Compound & Space group & System & Functional & Remark & Surface energy [J/m²] \\
\hline
monoclinic BaPt$_2$Sb$_2$ & C2/m & (110) face, 19.1 Å slab & MACE-MPA-0 (machine-learned potential) & - & 0.54 \\
tetragonal Cu$_8$Se & I4/mmm & (100) face, 7.8 Å slab & HSE06 & doubtful: it includes the strain energy of another functional's geometry & 1.01 \\